Calculated properties

According to r²SCAN, orthorhombic YCo2Al5 [Immm] has a real part of the dielectric function at 633 nm of 2.2 and an imaginary part of the dielectric constant at a wavelength of 633 nm of 19.
According to r²SCAN, Hf6PtAu [Pm-3] has a real part of the dielectric function at 633 nm of -7.1 and an imaginary part of the dielectric constant at a wavelength of 633 nm of 37.
At the r²SCAN level, NiPdSn [P21/m] shows a real part of the dielectric function at 633 nm of -7.2 and an imaginary part of the dielectric constant at a wavelength of 633 nm of 19.
According to r²SCAN, orthorhombic La2Ni5Cu5 [Pmmm] has a real part of the dielectric function at 633 nm of -6.5 and an imaginary part of the dielectric constant at a wavelength of 633 nm of 20.